At the r2SCAN+rVV10 level, 1T-HfS2 (P-3m1) shows a modulus of rigidity (G) of 27 GPa and an E-modulus of 66 GPa.

According to DFT (r2SCAN), AuPb (No. 194) has a calculated VBM–CBM gap of 0.00 eV.

At the DFT (r2SCAN) level, cubic Y2O3 (Ia-3) shows a self-trapped electron level depth of 1.62 eV, an electron self-trapping energy of 0.40 eV and an energy gain from electron self-localization on a metal or metalloid atom of 0.40 eV.

According to DFT (r2SCAN), the (101) face of Cu2InSe2S (No. 9) has an E_surf of 0.48 J m-2.

According to DFT (r2SCAN), Cd2OTe (No. 122) has a modulus of rigidity (G) of 15 GPa and an E-modulus of 41 GPa.

According to DFT (r2SCAN), the (110) face of orthorhombic DyRhO3 has an E_surf of 2.07 J m-2.

According to DFT (r2SCAN), Sr3Fe2O7 (I4/mmm) has a modulus of rigidity (G) of 81 GPa and an E-modulus of 205 GPa.

At the DFT (r2SCAN) level, the (100) face of Mg2SnS4 (No. 62) shows an E_vac − E_VBM of 6.83 eV.

According to DFT (r2SCAN), the (001) surface of Mn3Fe (P1) has an E_surf of 1.84 J m-2.

According to r2SCAN+rVV10, Na2AgGdBr6 (No. 5) has a V/N of 29.5 Å³/atom.

According to r2SCAN+rVV10, CdZn4Te4S (No. 44) has a V/N of 27.4 Å³/atom.

According to DFT (PBEsol), Nb4AlC3 (P63/mmc) has a D_calc of 7.09 g cm⁻³, an energy relative to competing phases of 4 meV/atom and an electronic density of states at the Fermi level N(EF) of 0.27 per eV per atom. As measured, it has a density of 7 g/cm³ (413 MAX phase).